Simulation summary

MS2 run on ordered Sc₀.₂₅In₀.₂₅Al₀.₅N (P4mm) finished: direction-averaged hole mass m_h (harmonic mean) = 0.529 m_e